Q: What does a learned potential, on a structure that the potential relaxed and DFT didn't give for Si₆BAs (R3m, No. 160)?
A: The V_MLIP (MLIP-relaxed geometry, not DFT-relaxed) is 18.10 Å^3/atom, the E_f (MLIP energy and geometry, not DFT-relaxed) is 0.023 eV atom⁻¹ and the energy relative to competing phases from a machine-learning potential, on a geometry optimized with the potential but not with DFT is 74 meV atom⁻¹.

Q: What does HSE give for LiGaWMo2O8 (Cm)?
A: The average volume per atom is 10.9 Å^3/atom.

Task: estimate the r²SCAN result for SrHg₃Ti₄O₁₂ (R-3, No. 148).
Answer: formation enthalpy -2.46 eV atom⁻¹

Task: estimate the r²SCAN result for PmPd₇As₂ (Fm-3m, No. 225).
Answer: mass density 10.36 g/cm³, energy relative to competing phases 59 meV atom⁻¹ and total density of states (TDOS) at E_F 0.38 per eV per atom

Task: estimate the HSE result for TiO₂-OI (Pbca, No. 61).
Answer: optical dielectric constant 6.26, lowest optical phonon frequency at Γ 119 cm^-1 and highest Γ-point phonon frequency including LO–TO splitting 862 cm^-1
Experiment gives TiO2 (rutile, P42/mnm) an electronic permittivity of 7.33 (low temperature).

Task: estimate the r2SCAN, for the best-conducting or the mean polarisation result for CaRhIn2 (Cmcm) (remark: above a zero of ε1 at 2.57 eV that is too damped to count).
Answer: lowest plasmon resonance energy (max-conductivity or avg. polarization) 12.08 eV

Task: estimate the r2SCAN+rVV10 result for the NbO₂(10-1) surface (P2₁/c, No. 14).
Answer: electron work function 4.73 eV

Task: estimate the r2SCAN+rVV10 result for rock-salt MgS (Fm-3m) (temperature: 300, grain: 20).
Answer: lattice thermal conductivity along the c axis at 300 K (BTE, r2SCAN) 19.00 W m⁻¹ K⁻¹